DFT results

aqueous-phase [Cu(C$_5$H$_7$NO$_4$)(H$_2$O)]−, distorted T-shaped, singlet, ligand bound by 1 amine N and 1 carboxyl O; ligand, in any protonation state: L-glutamate
functional: B3LYP-D4/C-PCM with no outer waters
Cu–N(amine) bond length: 1.972 Å
d(Cu–O_carboxyl): 2.270 Å
distance between copper and the coordinated water oxygen: 1.976 Å

aqueous-phase [Cu(C$_4$H$_5$NO$_4$)(H$_2$O)]−, T-shaped, singlet, ligand bound by 1 amine N and 1 carboxyl O; ligand, in any protonation state: L-aspartate
functional: B3LYP-D4/C-PCM with no outer waters
Cu–N(amine) bond length: 1.960 Å
d(Cu–O_carboxyl): 2.202 Å
distance between copper and the coordinated water oxygen: 1.981 Å

aqueous-phase [Cu(C$_5$H$_8$NO$_2$)(H$_2$O)], distorted T-shaped, singlet, ligand bound by 1 amine N and 1 carboxyl O; ligand, in any protonation state: L-prolinate
functional: B3LYP-D4/C-PCM with no outer waters
Cu–N(amine) bond length: 1.973 Å
d(Cu–O_carboxyl): 2.210 Å
distance between copper and the coordinated water oxygen: 1.966 Å